Calculated properties

## CdSe, sheet
DFT-PBE results
remark: doubtful
electron affinity: 4.8 eV

## Sn2SSe, sheet, on the lattice of Ge2SSe
DFT-PBE results
electron affinity: 3.5 eV

## SnO (tin monoxide), two-dimensional structure
DFT-PBE results
electron affinity: 2.3 eV

## HfSSe, two-dimensional structure
DFT-r2SCAN results
remark: doubtful
electron affinity: 4.9 eV

## HAlO2, two-dimensional structure
HSEsol results
remark: doubtful: the run may have ended in a false, metastable or unconverged electronic or spin state
electron affinity: 1.2 eV

## GeSSe, sheet
DFT (LDA) results
remark: doubtful
electron affinity: 5.9 eV

## MoS2 (molybdenum disulfide), two-dimensional structure, uniaxial strain ε_yy = +0.8%, y in-plane and ⊥ shortest lattice vector
DFT-PBE results
electron affinity: 4.3 eV

## InGaSe2, two-dimensional structure, under an in-plane biaxial strain of +2%
DFT-PBEsol results
electron affinity: 4.4 eV

## CdHgBr4, two-dimensional structure, uniaxial strain ε_yy = +0.8%, y in-plane and ⊥ shortest lattice vector
HSE06@PBE results
electron affinity: 4.6 eV

## As2Se3 (arsenic triselenide), two-dimensional structure, uniaxially strained by +2.4% along a shortest lattice vector
WC results
electron affinity: 4.7 eV

## Bi2In2SeTe5, two-dimensional structure
PBE0@PBE results
remark: doubtful
electron affinity: 4.1 eV

## BiSbS3, two-dimensional structure, uniaxial strain ε_yy = -0.75%, y in-plane and ⊥ shortest lattice vector
DFT-r2SCAN results
remark: doubtful
electron affinity: 5.1 eV